Calculated properties

| Formula | Symmetry | Case | Method | Remark | Result |
|---|---|---|---|---|---|
| copper tin arsenide (CuSn₂As₃) | Cc, no. 9 | (010) surface plane | RPBE | relaxed again to a volume 9% larger than its try's | ΔE_H (RPBE) -0.15 eV |
| Tb3Pd3Ga8 | Immm | (001) surface | RPBE | - | ΔE_H (RPBE) -0.14 eV |
| yttrium palladium selenide (Y₂PdSe) | Cmcm, no. 63 | (010) surface plane | RPBE | - | ΔE_H (RPBE) 0.39 eV; ΔE_S (RPBE) -0.91 eV; DFT-RPBE ΔΔE_ads(H − S) 1.30 eV |
| TiPt₂Cd intermetallic | Pmmn, no. 59 | (001) surface plane | RPBE | - | ΔE_H (RPBE) -0.08 eV |